| crystal | symmetry | system | method | result |
|---|---|---|---|---|
| arsenopyrite-type RuSbTe | P2_1/c | - | GGA-PBEsol | volume per atom 22 A^3/atom |
| GaAlN2 | P-4m2 | at 2.5 GPa | M05 | computed bandgap 5.2 eV |